Calculated properties

[MoF2(OH)4]2- in aqueous media, octahedral, S = 1
functional: B3LYP-D4/C-PCM with no outer waters
highest normal-mode frequency (harmonic): 3790 cm^-1

gaseous bis(bis(trimethylsilyl)amido)germanium (Ge(hmds)2), Ge atom (bonded to 2 N), gas phase, single molecule
functional: r2SCAN+rVV10
d_Ge-N: 1.88 Å

Co-doped (11-22)[1-100] symmetric tilt grain boundary in hcp Ru, occupying Ru lattice sites, 4.23 solutes per nm²
functional: DFT-r2SCAN
remark: the functionals differ on the solute's moment
magnetic moment at the Co solute site: 1.66 μB

CCCC adsorbate on CoSi2(111), Si-terminated
functional: rev-vdW-DF2
remark: the surface itself rearranges
Bader net charge Q_ads: -4.23 e
ΔΦ upon adsorption (1 adsorbate per 1.12 nm²): -0.30 eV
highest adsorbate normal-mode frequency (harmonic approximation): 1208 cm^-1

gaseous [La(vinyl)3]2
functional: PBE0-D3(BJ)
closest La-C separation between the central atom and its ligands: 2.453 Å
maximum La-C distance between the central atom and its ligands: 2.754 Å
intrinsic atomic orbital charge on the central La: 1.02 e
q(La) of the central atom from Bader analysis: 1.90 e
intramolecular distance between the two central atoms: 3.033 Å

scission of surface-bound Al(CH2CHCH2)(C2H5) into surface-bound Al(CH2CHCH2) and C2H5 on the Al/Ir termination of IrAl(110)
functional: RPBE//rev-vdW-DF2
remark: this method puts whole depositions too far uphill
energy change of the surface reaction, each species adsorbed on its own: 0.50 eV

beta-silicon nitride, Ti(i), charge-state-specific ground-state geometry
functional: DD-r2SCAN
remark: not checked against measurements
(2+/+) double donor level above the valence band: 3.36 eV
pressure dependence of the (+2/+1) level above EV, d(ET − EV)/dP: 0 meV/GPa
pressure derivative of the (+2/+1) level depth below the conduction-band minimum: 14 meV/GPa

hydrogenated amorphous silicon carbide (SiC:H) with 42% H (modelled as Si40C44H60), reaction Si-C + H2 → Si-H + H-C of one molecule with one Si-C bond, at one 1.94 Å bond picked for a low transition state, with the attacked Si bonded to 3 C and 1 Si, and the leaving C to 1 H and 3 Si at angles of 105°, 111° and 112° to the bond, at the transition state
functional: r2SCAN+rVV10
remark: the glass is a bond-switching model; other bonds change too
imaginary frequency ν‡ with the rest of the glass network frozen: 1233 cm^-1
leaving-group distance d(Si–C_lg) at the attacked Si: 2.31 Å
distance of the molecule's attacking hydrogen atom from the attacked silicon atom: 1.69 Å
distance of the transferred hydrogen from the incoming molecule's attacking hydrogen: 0.97 Å
distance between the leaving-group carbon and the transferring hydrogen: 1.55 Å

BAs (F-43m), in tension along [111], other stresses relaxed
functional: DFT-r2SCAN
lowest phonon frequency at 12.5% tensile strain (small-supercell wavevectors, translational modes excluded, negative if imaginary): 4.55 THz

dried amorphous SiO2, with strained, exposed Si and 1.4 free OH per nm², surface Si atom (bonded to 3 O, and to F of the adsorbate; 1.2 Å below the adsorbate-free surface's top heavy atom) beside reacted F2 (split into 2 × F (on Si)), coverage 0.69 per nm²
functional: PBEsol ΔSCF on r2SCAN+rVV10 geometries
remark: its lab check passed, but had no case like this; one small patch, and a learned potential made the glass; the surface is metastable, as it has a lower form; other products may be lower
Si 2p3/2 core ionization energy (relative to the vacuum level of the surface with no adsorbate, calibrated using one experimental peak): 108.98 eV
EB(Si 2p3/2) − EB(substrate Si 2p3/2): 0.41 eV

a-In–Ga–Zn–O with cation ratio In:Ga:Zn = 1:3:2, nearest metal to an H on metal at an O vacancy holding two H (charge 0)
functional: HSE06 on r2SCAN geometries
remark: such values missed their lab check; a learned potential made the glass; some sites aren't minima in HSE06; some sites include a lasting rearrangement of the glass
⁷¹Ga QCC magnitude (C_Q), avg. of 8 sites where the metal is Ga: 18.6 MHz
magnitude of the weakest ⁷¹Ga NMR quadrupolar coupling C_Q among 8 such Ga sites: 8.5 MHz
upper end of the range of unsigned ⁷¹Ga quadrupole couplings C_Q at 8 such gallium sites: 28.9 MHz
SD (1σ) of absolute ⁷¹Ga C_Q values (8 Ga sites): 8.0 MHz

layered hexagonal (held flat) Al0.67Sc0.33N with Lu on 16.7% of the cation sites, stress-free, one quasi-random Al24Sc16Lu8N48 cell
functional: DFT-r2SCAN
remark: not checked against measurements
cell parameter a: 3.526 Å
c: 4.439 Å